First-principles data

Compound; Space group; Theory; Remark; Lowest direct exciton binding energy [eV]; Photon energy of the first optically allowed exciton resonance [eV]; n at 589 nm including e–h interaction
Cl3K2Tl; Immm; HSE06+BSE; doubtful: the k-points may have missed a band edge, or a crossing of bands; 1.206; 3.721; 1.996